Simulation summary

| crystal | space group | case | method | remark | result |
|---|---|---|---|---|---|
| InGaZnO4 (space group R3m) with 4% Sn substitution on the Zn sublattice (4.9×10²⁰ cm⁻³) | - | crystalline, separate Ga and Zn layers, periodic dopants (q = 0), undoped r2SCAN cell, w/o SOC | LAK on r2SCAN geometries | not checked against measurements | calculated band gap of the undoped host 1.980 eV |
| bare Si(111), with adatoms and rest atoms (2×2) | - | C atom (bonded to 2 O and C, and to Si of the surface) of intact adsorbed acetic acid, coverage 0.65 per nm² | HSE06 ΔSCF on r2SCAN+rVV10 geometries | not checked against measurements; the real surface's full reconstruction is left out; at best metastable, as a reacted form is lower; a bond of the surface opens | core-level C 1s binding-energy shift (relative to C bonded to 2 O and C in gaseous AcOH) -3.44 eV |
| β-Ga2O3 (010) surface without adsorbates | - | surface Ga atom (bonded to 3 O, and to S of the adsorbate; level with the adsorbate-free surface's top heavy atom; one of 2 alike) beside reacted H2S (split into SH (on Ga) and H (on O)), surface coverage 0.73 nm⁻² | r2SCAN on r2SCAN+rVV10 geometries | the surface is metastable, as it has a lower form; other products may be lower | Bader charge of Ga (ground state) 1.77 e; Bader charge of Ga (with the core hole, counting its charge) 2.10 e |
| single indium adatom on a bare TiC(100) surface | - | - | RPBE | the same calculation in r2SCAN+rVV10 missed its lab check on barriers | hopping diffusion barrier in the easiest direction 0.147 eV |
| amorphous-phase La2Hf2O7 | - | reaction La-O + NH3 → La-NH2 + H-O of one molecule with one La-O bond, lowest identified by screening such bonds | r2SCAN on r2SCAN+rVV10 geometries | the same calculation in r2SCAN+rVV10 missed its lab check on reaction energies; a learned potential made the glass; the search is unsure in glasses with a metal; the energy may include a settling of the glass | reaction energy (from the free gas and the empty glass, negative if favourable) 0.13 eV |
| reaction N2H4* → 2 NH2* on Ru(0001) precovered with 1.3 cod per nm² | - | 1.59 nm² cell, cod: 1,5-cyclooctadiene | r2SCAN+rVV10//rev-vdW-DF2 | the same calculation in rev-vdW-DF2 missed its lab check on clean surfaces' barriers | activation barrier from the adsorbed reactant 0.35 eV; reverse activation barrier from the separately adsorbed products 2.26 eV |
| cubic Y2O3 | #206 | N_O–Va_Y pair, charge 0, spin 1, on the Y site with 6 O at a mean 2.28 Å, about C1 symmetry, nucleus: O with 1 N at 1.26 Å and 2 Y at 2.61 to 2.63 Å, 1.26 Å from the atom with the most spin | hybrid DFT (HSE06) | - | principal ¹⁷O hyperfine value (smallest in size) 22.6 MHz; principal ¹⁷O hyperfine value (middle in size) -51.5 MHz; principal ¹⁷O hyperfine value (largest in size) -51.7 MHz; core-polarization part of the isotropic ¹⁷O hyperfine coupling 40.0 MHz |
| diffusion of the pair of substitutional B and a vacancy on Si sites in bulk NiSi2 | - | - | DFT (r2SCAN) | this method missed its lab check | migration barrier 1.54 eV |
| hydroxylated α-cristobalite SiO2(101) (single silanols, 4.9 OH/nm²) | - | band of the Si-O stretch of OH bonded to Si (mixed with the motion of the slab's own bonds; the lower in wavenumber of 2 such; one mode per cell) at the reacting site after the step O-SiMe3* + HfCl4 → O-HfCl3* + SiMe3Cl (earlier: SiMe3(NMe2) binds at O-H and loses NMe2 as HNMe2), in-plane cell area of 1.6 nm² | DFT-PBEsol | not checked against measurements; the product may have lower forms; rough, from few k-points | infrared intensity (per cell, summed over both in-plane directions) 110 km/mol |
| uncovered (110) face of tantalum | - | Mo atom (in C5MoO5; bonded to 5 C, and to 2 Ta of the surface) of the adsorbed product of the step Mo(CO)6 → Mo(CO)5* + CO*, surface coverage 0.81 nm⁻² | r2SCAN ΔSCF on r2SCAN+rVV10 geometries | its lab check passed, but had no case like this; its calibration, in a metal, may not carry over; the product may have lower forms; less sure for a transition metal in a compound | core-level Mo 3d5/2 binding energy (from the Fermi level, calibrated to one measured line) 227.88 eV |
| amorphous In-Zn-O with In:Zn = 1:5 | - | Zn atom (bonded to 4 O at 1.88 to 2.02 Å), no defects, quench #4 | HSE06 on r2SCAN geometries | such values missed their lab check; a learned potential made the glass | quadrupole coupling C_Q of ⁶⁷Zn -23.9 MHz |
| oxidation of the Ga–P bond in Ga(OH)2(H2O)-PH2 (a cluster model of GaP) by aqueous H2O2 in the presence of H3O⁺ | - | 3 extra waters included explicitly, relative to the preassociated etchant at 1 M, multistep oxidation path | LC-ωPBE-D3(BJ)/SMD//B3LYP-D4 | this method missed its lab check; includes the metal's uptake of water; the metal may hold too few waters | Gibbs energy of the first transition state relative to the separated reactants (3 H transfers, 25 °C) 13.3 kJ/mol; Gibbs energy of the first intermediate relative to the separated reactants (with the bond whole and no new group other than water on the metal, 25 °C) -27.5 kJ/mol; Gibbs energy of the second transition state relative to the separated reactants (Ga-O forms and 2 H transfers, 25 °C) 12.0 kJ/mol; Gibbs energy of the second intermediate relative to the separated reactants (with the bond whole and a new group other than water on the metal, 25 °C) -22.3 kJ/mol; Gibbs energy of the third transition state relative to the separated reactants (P-O forms, Ga-P breaks, O-O breaks and H transfer, 25 °C) 83.7 kJ/mol |